First-principles data

ordered Hf<sub>0.5</sub>Zr<sub>0.5</sub>V<sub>2</sub> in F-43m, neutral vanadium-on-zirconium antisite, periodic cell with 24 atoms
functional: rVV10
density of states within about 0.4 eV of the Fermi energy: 1.894 states/eV per atom

MnZnAsO in P4/nmm
functional: hybrid DFT (HSE06)
remark: doubtful
density of states within about 0.4 eV of the Fermi energy: 0.231 states/eV per atom

ordered Sn<sub>0.25</sub>Ge<sub>0.625</sub>Si<sub>0.125</sub> in Pm
functional: SOGGA
density of states within about 0.4 eV of the Fermi energy: 0.090 states/eV per atom

Al<sub>2</sub>Ni<sub>3</sub> in Fdd2, palladium substitutional on nickel (Pd<sub>Ni</sub>) (site 1 of 2), on 1 of 18 sublattice sites
functional: DFT (LDA)
density of states within about 0.4 eV of the Fermi energy: 0.605 states/eV per atom

Pd5SnSe in P4/mmm
functional: DFT (r2SCAN)
density of states within about 0.4 eV of the Fermi energy: 0.541 states/eV per atom

CuAuYMg in F-43m, palladium substitutional on gold (Pd<sub>Au</sub>), on 1 of 8 sublattice sites
functional: hybrid DFT (HSE06)
density of states within about 0.4 eV of the Fermi energy: 0.533 states/eV per atom

AlRh<sub>9</sub>V<sub>2</sub> in P4/mmm
functional: DFT-PBEsol
density of states within about 0.4 eV of the Fermi energy: 0.815 states/eV per atom

BiAg<sub>3</sub>Se<sub>4</sub> in C2/m, antimony substitutional on selenium (Sb<sub>Se</sub>) (next to 4 Ag and 2 Bi), on 1 of 16 sublattice sites
functional: DFT (r2SCAN)
density of states within about 0.4 eV of the Fermi energy: 0.381 states/eV per atom

α-Ta2C in P-3m1, Ga substituting for Ta, 8.33% Ga
functional: DFT (r2SCAN)
density of states within about 0.4 eV of the Fermi energy: 0.321 states/eV per atom

3R-niobium diselenide in R3m
functional: rVV10
density of states within about 0.4 eV of the Fermi energy: 0.754 states/eV per atom

Al<sub>3</sub>GaCo<sub>3</sub> in R-3m, lead substitutional on gallium (Pb<sub>Ga</sub>), on 1 of 4 sublattice sites
functional: hybrid DFT (HSE06)
density of states within about 0.4 eV of the Fermi energy: 0.277 states/eV per atom
spin polarization near the Fermi level: 19.13 %
total magnetic moment per cell: 6.458 μ_B
maximum local spin moment: 0.836 μ_B

La4PSb3 in Cmmm
functional: DFT-PBEsol
density of states within about 0.4 eV of the Fermi energy: 0.230 states/eV per atom